We ran PET-OMat-S (machine-learned potential) on beryllium zinc oxide (Be₅ZnO₆) [P31m] and found that its energy of mixing from BeO and ZnO in the P63mc structure is 40.04 meV/atom.